Cu1 In3 Te5 (No. 9)
functional: r²SCAN+rVV10
net magnetic moment μ: 0.00 Bohr magnetons per atom

Al1 Ge1 Se1 (No. 10)
functional: hybrid DFT (HSE06)
computed VBM–CBM gap: 1.29 eV